We ran v2-sregTM on lead on the gallium site (PbGa) (site 1 of 3) in orthorhombic La$_2$Pd$_3$InGa$_4$ [No. 21] (1 in every 12 substituted) and found that its density of states within about 0.4 eV of the Fermi level is 0.549 states/eV per atom.
When VWIr2 [Imma] is calculated with DFT-HSE06, the density of states within about 0.4 eV of the Fermi level is 0.409 states/eV per atom.